{"formula": "monoclinic O2Zr", "case": "niobium–scandium complex (NbZr–ScZr), charge +1, spin 1/2, about C1 symmetry, nucleus: Zr with 7 O at 2.06 to 2.26 Å, 2.26 Å from the atom with the most spin", "xc": "PBEsol on HSE06 geometries", "remark": "a lower, rearranged state exists; the isotropic part is numerically unsure by about 3 MHz; the isotropic part lacks core polarization", "isotropic hyperfine parameter a for zirconium-91 [MHz]": 7.01}